Calculated properties

Q: What does rVV10 give for tetragonal barium tin bromide BaSnBr₄ (P4/nmm) (on the lattice of PbSnBr4)?
A: The mean distance to the nearest neighbour is 3.002 Å and the mean distance from the Ba site to its 13 nearest neighbours is 3.683 Å.

Q: What does DFT-PBEsol give for monoclinic tantalum vanadium oxide Ta₃VO₁₀ (Pm) (+1.6% biaxial strain in the (001) plane, other dimensions held)?
A: The mean distance to the nearest neighbour is 1.855 Å, the shortest distance from Ta to its first shell of neighbours is 1.849 Å and the longest distance from Ta to its first shell of neighbours is 2.240 Å.

Q: What does DFT-PBE give for a sheet of vanadium molybdenum telluride VMoTe₄?
A: The mean distance to the nearest neighbour is 2.718 Å, the height between the outermost atoms is 4.141 Å, the lattice constant a is 3.323 Å, the lattice constant b is 6.404 Å and the mean distance from the V site to its 8 nearest neighbours is 2.771 Å.

Task: estimate the DFT-PBEsol result for orthorhombic titanium molybdenum nitride TiMo₃N₂ (Imm2) (+0.75% shear strain between [010] and [100]).
Answer: mean distance to the nearest neighbour 2.065 Å, shortest distance from Mo to its first shell of neighbours 2.069 Å and longest distance from Mo to its first shell of neighbours 2.116 Å

Q: What does DFT-PBEsol give for trigonal intermetallic Pt₂Ga₃ (P3̄m1) (on the lattice of Pt2Al3)?
A: The mean distance to the nearest neighbour is 2.503 Å and the mean distance from the Ga site to its first shell of neighbours is 2.747 Å.

Q: What does DFT-PBEsol give for tetragonal barium zirconium titanium oxide Ba₃ZrTi₂O₉ (P4/mmm) (+3% biaxial strain in the (100) plane, other dimensions held)?
A: The mean distance to the nearest neighbour is 2.191 Å, the shortest distance from Ba to its first shell of neighbours is 2.833 Å and the longest distance from Ba to its first shell of neighbours is 3.046 Å.

Q: What does rev-vdW-DF2 give for hexagonal gallium bismuth bromide Ga₂BiBr (P6̄m2) (on the lattice of Ga2BiI)?
A: The mean distance to the nearest neighbour is 2.735 Å and the mean distance from the Br site to its 3 nearest neighbours is 2.808 Å.

Q: What does DFT-PBE give for monoclinic Al₄GaP₄Sb (Cm) (-4.5% biaxial strain in the (001) plane, other dimensions held)?
A: The mean distance to the nearest neighbour is 2.341 Å, the shortest distance from Al to its first shell of neighbours is 2.308 Å and the longest distance from Al to its first shell of neighbours is 2.584 Å.